Computed values

According to r²SCAN, TaMo9 in P2_1/m, #11 has a formation enthalpy of -0.06 eV atom⁻¹.